Calculated properties

Calculations on V_O near the HfO2/Ge(001) interface (0.4 Å into the amorphous HfO2 from interface 1, the upper (001) face of Ge against HfO2, at a site bonded to 2 Ge + 1 Hf) with DFT (r2SCAN) (remark: one site in one model; one charge is only metastable; includes a wider rearrangement of the stack; the same calculation in HSE06 missed its lab check) yield a Fermi energy relative to the Ge VBM at which charge states 0 and -1 are equally stable of 0.72 eV and a Fermi energy relative to the Ge VBM at which charge states -1 and -2 are equally stable of 0.29 eV.
With hybrid DFT (HSE06), we obtain for a regular Ge-Ge bond with added H near the interface of GeO2 on Ge(001) (1.1 Å into the Ge from interface 1) (remark: one site in one model; the passivant doesn't stay bonded at the defect; the defect moves or rebonds away from this site; includes a wider rearrangement of the stack; this method missed its lab check) a Fermi energy relative to the Ge VBM at which charge states +1 and -1 are equally stable of 0.26 eV.
With DFT (r2SCAN), we obtain for interstitial O near the interface of Al2O3 on Ge(001) (0.5 Å into the Ge from interface 2, the lower (001) face of Ge against Al2O3, bonded to 3 Ge at charge 0, bonded to 1 Al + 2 Ge at charge -2) (remark: one site in one model; one charge is only metastable; includes a wider rearrangement of the stack; the defect moves or rebonds away from this site; not converged with the cell's size; the same calculation in HSE06 missed its lab check) a Fermi energy relative to the Ge VBM at which charge states 0 and -1 are equally stable of 0.55 eV.